DFT results

The reaction PH2* → PH* + H* (decomposition of an adsorbed fragment; the group's H moves to a surface C atom that is two bonds from its site) at two neighbouring atoms of a step's edge (C-PH2 and bare C) on otherwise H-covered 4H-SiC(0001) with bilayer steps (2.62 nm² cell) was studied in RPBE//r2SCAN+rVV10 (remark: r2SCAN+rVV10 missed its lab check on barriers), where its activation barrier (from the start of the path) equals 0.49 eV and its reverse barrier equals 1.49 eV.
a single copper adatom on Mo(110) whose surface layer is a quarter Ag was studied in r2SCAN+rVV10 (remark: not checked against measurements; the added element's arrangement is assumed), where its hopping diffusion barrier in the easiest direction equals 0.591 eV and its barrier for exchange with a surface atom equals 0.526 eV.
Within r2SCAN+rVV10, the reaction CH3* + H* → CH4(g) (recombinative desorption) at two neighbouring atoms of a step's edge (Ge-CH3 and Ge-H) on H-covered Si(001)-(2×1) with unrebonded SB step edges, apart from the reacting sites (A = 4.73 nm² per surface cell) is found to have a zero-point correction to the activation barrier of -0.10 eV.
Within PBE0-D3(BJ)/SMD//B3LYP-D4 with no outer waters, the aqueous conversion of [AlCl(OH)(H2O)4]⁺ (octahedral, singlet) to [AlCl(OH)(H2O)3]⁺ (trigonal bipyramidal, singlet) (balanced by liquid water) (remark: not checked against measurements) is found to have a standard Gibbs energy change at 25 °C of 8.3 kJ/mol.
Within scalar-relativistic r2SCAN, an isolated pair of neutral Rb and Ru atoms (lowest electronic state found, relative to the separate atoms) (remark: not checked against measurements) is found to have an interaction energy (0.7 Å apart) of 795.7 eV, an interaction energy (0.8 Å apart) of 493.8 eV, an interaction energy (0.9 Å apart) of 306.8 eV, an interaction energy (1 Å apart) of 190.5 eV, an interaction energy (1.1 Å apart) of 119.8 eV and an interaction energy (1.2 Å apart) of 75.93 eV.
Within DFT-LDA, Pca21-phase ZrO2 doped with 12.5% Al and 6.25% Ge (cation-site basis) and containing 3.12% compensating O vacancies (O-site basis) (fully relaxed Zr26Al4Ge2O62 supercell, one special quasi-random structure) (remark: the polar phase is strongly distorted) is found to have a mean static permittivity (at fixed strain) of 27.5, a static permittivity along the long axis a (at fixed strain) of 19.7, a static permittivity along b (at fixed strain) of 27.8 and a static permittivity along the polar axis c (at fixed strain) of 35.0.
Within r2SCAN meta-GGA, H_O (one H on an O site) in amorphous In-Ga-Zn oxide with In:Ga:Zn = 5:1:3 (average over sites) (remark: a learned potential made the glass; not checked against measurements) is found to have a reaction energy per H of filling the vacancy from H2 gas (negative if favourable) (charge 0 when empty and +1 when filled, Fermi level at the conduction band minimum) of -0.79 eV and a reaction energy per H of filling the vacancy from H2 gas (negative if favourable) (charge +2 when empty and +1 when filled, Fermi level at the conduction band minimum) of 0.02 eV.
Ti(NH)Br2* on N/Ti-terminated TiN(100) was studied in rev-vdW-DF2, where its net Bader charge on the adsorbate equals -0.49 e, its work function change on adsorption (one adsorbate per 1.07 nm²) equals 0.66 eV and its highest harmonic wavenumber of the adsorbate equals 3417 cm-1.
Beryllium replacing aluminum in wurtzite aluminum nitride (P63mc) was studied in r2SCAN with HSE06 band edges (remark: a further charge may be stable; this method missed its lab check), where its highest stable charge equals 0.00 e and its lowest stable charge equals -1 e.
A surface Al atom (bonded to 6 Ru and 3 Al, and to O of the adsorbate; level with the adsorbate-free surface's top heavy atom; one of 2 alike) beside intact adsorbed acetone on bare RuAl(110) (coverage 1.00 per nm²) was studied in r2SCAN ΔSCF on r2SCAN+rVV10 geometries (remark: its lab check passed, but had no case like this; its calibration, in a metal, may not carry over), where its core-level Al 2p3/2 binding energy (from the Fermi level, calibrated to one measured line) equals 72.26 eV.
the TS for the gas-phase reaction of Al(CH3)3 with SiH3OH to give Al(OSiH3)(CH3)2 and CH4 (singlet path; second reactant: a molecular model of a lone silanol, in its smallest model; surface modeled: silica) was studied in ωB97X-D3(BJ), where its magnitude of the imaginary frequency equals 1102 cm-1, its Al-H distance (additional bond between the two reactants) equals 1.82 Å, its Al-H Mayer bond order (additional bond between the two reactants) equals 0.13 and its total Hirshfeld charge on the first reactant's atoms equals -0.02 e.
Within a collision-limit estimate on CCSD(T)//PBE0-D3(BJ), the gas-phase reaction AlBr3(NH3) → AlBr3 + NH3 (remark: not checked against measurements) is found to have a log10 of an upper bound on the high-pressure rate constant in s⁻¹ (200 °C) of 0.7, a log10 of an upper bound on the high-pressure rate constant in s⁻¹ (300 °C) of 3.6 and a log10 of an upper bound on the high-pressure rate constant in s⁻¹ (400 °C) of 5.6.